{"compound": "In2BiTe", "space_group": "Cmcm", "method": "r²SCAN+D4", "calculated E_gap [eV]": 0.00}
{"compound": "NiAgCu₂", "space_group": "I4/mmm", "system": "(1 0 0) surface plane, slab thickness = 5.6 Å", "method": "HISS", "calculated E_gap [eV]": 0.00}
{"compound": "In₂PSb", "space_group": "I4̄2d", "system": "(1 1 0) surface plane, slab thickness = 6.6 Å", "method": "PET-OMat-S (machine-learned potential)", "γ_surf [J/m2]": 0.45}
{"compound": "MgLa₂Al", "space_group": "P4/mmm", "system": "neutral Mg-on-Al antisite (Mg_Al), 32-atom host supercell", "method": "r2SCAN", "electronic density of states near the Fermi level (within about 0.4 eV) [states/eV per atom]": 0.785}
{"compound": "LaPt4Zn6", "space_group": "P-6m2", "system": "Ag substituting for Zn (11-fold site), 1 in 18", "method": "HISS", "electronic density of states near the Fermi level (within about 0.4 eV) [states/eV per atom]": 0.307}
{"compound": "Cs₅CuBi₂", "space_group": "R3̄m", "system": "neutral Bi-on-Cu antisite (Bi_Cu), 32-atom host supercell", "method": "DSH", "total spin magnetic moment of the cell [μB]": 2, "highest spin moment of any atom [μB]": 0.410}
{"compound": "AuAg₂InSn", "space_group": "Fmm2", "method": "LDA", "electronic density of states near the Fermi level (within about 0.4 eV) [states/eV per atom]": 0.370}
{"compound": "KLaTi₂O₆", "space_group": "C2/m", "system": "neutral O vacancy defect (Vac_O) (4-fold site), 30-atom supercell, elemental reference states", "method": "PBEsol", "E_form [eV]": 5.88}
{"compound": "V₃Mo", "space_group": "Fm3̄m", "method": "r2SCAN", "lattice parameter a [Å]": 6.039}
{"compound": "CaSnF₆", "space_group": "Fm3̄m", "system": "(0 0 1) surface plane, slab thickness = 8.4 Å", "method": "LDA", "valence band maximum below the vacuum level [eV]": 9.81}
{"compound": "Ba₃Ca", "space_group": "P4/mmm", "method": "PBEsol", "ΔE_f [eV per atom]": 0.02}
{"compound": "Mg₄Sc₆HfZr", "space_group": "I4/mmm", "method": "HSE06", "bulk elastic modulus [GPa]": 58}
{"compound": "Heusler ScNi₂Al", "system": "(1 1 0) surface plane, slab thickness = 4.2 Å", "method": "r2SCAN", "avg. NN distance r_NN [Å]": 2.444, "distance between the top and bottom atomic planes of the slab [Å]": 2.603, "shortest interatomic distance [Å]": 2.442}
{"compound": "Pd₂Au₈Ag", "space_group": "C2/m", "method": "optB88-vdW", "remark": "doubtful: it includes the strain energy of another functional's geometry", "ΔE_f [eV per atom]": -0.05}
{"compound": "Cd₂Hg₂SSe₃", "space_group": "P3m1", "method": "HSE06", "calculated E_g^dir [eV]": 0.602}
{"compound": "SrGe", "system": "(001) film, about 10 Å thick, with Ba for the outermost Sr", "method": "LDA", "work function [eV]": 2.73}
{"compound": "HoNi₂Ge₂", "space_group": "I4/mmm", "system": "(1 0 0) surface plane, slab thickness = 4.0 Å", "method": "PBEsol", "remark": "not the ground state", "electronic density of states near the Fermi level (within about 0.2 eV) [states/eV per atom]": 2.279, "DOS spin polarization near E_F [%]": -66.69, "highest spin moment of any atom [μB]": 3.466}
{"compound": "Ca₆S₅", "space_group": "C2/m", "method": "MGGAC", "calculated widest DOS gap near the Fermi level E_F [eV]": 2.380, "calculated energy separation between the highest filled and lowest empty states [eV]": 0.841}
{"compound": "WMo₄N₅", "space_group": "P6̄m2", "system": "P dopant on a N site (P_N) (site 3 of 3), 1-in-20 replacement", "method": "r2SCAN", "electronic density of states near the Fermi level (within about 0.4 eV) [states/eV per atom]": 0.526}
{"compound": "RhPtNi₂Ge₂", "space_group": "P4mm", "system": "neutral Rh-on-Ni antisite (Rh_Ni), 24-atom host supercell", "method": "r2SCAN", "mean radial shift ⟨Δr⟩ of the defect's first neighbours (negative if inward) [Å]": 0.043, "maximum displacement of a host atom from its unrelaxed position [Å]": 0.064}
{"compound": "CrAuF₆", "space_group": "R3̄", "system": "Cd dopant on a Cr site (Cd_Cr), 1-in-4 replacement", "method": "TM", "total spin magnetic moment of the cell [μB]": 6, "highest spin moment of any atom [μB]": 2.021}
{"compound": "Ca3Mg2Au3", "space_group": "P-31m", "system": "neutral Ca-on-Au antisite, 48-atom cell", "method": "HSE06", "electronic density of states near the Fermi level (within about 0.4 eV) [states/eV per atom]": 0.450}
{"compound": "RuPt8", "space_group": "I4/mmm", "method": "PBEsol", "electronic density of states near the Fermi level (within about 0.4 eV) [states/eV per atom]": 1.512}
{"compound": "Hf₂TiCrC₄", "space_group": "C2/m", "system": "(0 1 0) surface plane, slab thickness = 6.3 Å", "method": "HSE12s", "electronic density of states near the Fermi level (within about 0.2 eV) [states/eV per atom]": 0.188, "DOS spin polarization near E_F [%]": 13.30, "highest spin moment of any atom [μB]": 1.810}
{"compound": "Au₃In₃Sb", "space_group": "R3̄", "system": "Pb dopant on an In site (Pb_In), 1-in-12 replacement", "method": "MS-B86bl", "electronic density of states near the Fermi level (within about 0.4 eV) [states/eV per atom]": 0.363}
{"compound": "CaMg2MnSe4", "space_group": "Fmmm", "method": "r2SCAN", "calculated widest DOS gap near the Fermi level E_F [eV]": 1.778, "calculated energy separation between the highest filled and lowest empty states [eV]": 1.778}
{"compound": "TaW₄Mo", "space_group": "P2₁/m", "system": "(0 1 0) surface plane, slab thickness = 8.9 Å", "method": "r2SCAN", "electronic density of states near the Fermi level (within about 0.2 eV) [states/eV per atom]": 0.657}
{"compound": "YAgTeS", "space_group": "Cmm2", "method": "DD-r²SCANH", "calculated E_gap [eV]": 1.26}
{"compound": "HfMoSi", "space_group": "P-62m", "system": "(10-10) surface, 12.1 Å film", "method": "r²SCAN+SOC", "work function [eV]": 4.11}
{"compound": "Ca₂AgIn", "space_group": "Fm3̄m", "method": "BEEF-vdW", "electronic density of states near the Fermi level (within about 0.4 eV) [states/eV per atom]": 0.664}
{"compound": "Zr₄CuC₂N", "space_group": "R3̄m", "system": "neutral C vacancy defect (Vac_C), 32-atom supercell, elemental reference states", "method": "r²SCAN+SOC", "remark": "doubtful: it includes the strain energy of another functional's geometry", "E_form [eV]": 2.38}
{"compound": "Hf₂ZnSi", "space_group": "P2₁/m", "method": "PET-MAD-S 1.6 (machine-learned potential)", "remark": "without LO-TO splitting", "top zone-centre optical mode [cm^-1]": 369}